Computed values

## LiF(100), ligand transfer F* + SnCl2 → Cl* + SnFCl, which hands Cl to a top Li atom (originally bonded to 5 F), A = 1.18 nm² per surface cell
r2SCAN+rVV10 results
remark: the product has a lower form
product-state length of the new Cl-Li bond: 2.31 Å